Calculated properties

- gaseous AsH2(OH), name: hydroxyarsine: G0W0@ωB97X-D3(BJ)//ωB97X-D3(BJ) (remark: not checked against measurements) BE of occupied level 6 (levels counted from the highest, degeneracies grouped) 20.7 eV, BE of occupied level 7 (levels counted from the highest, degeneracies grouped) 31.2 eV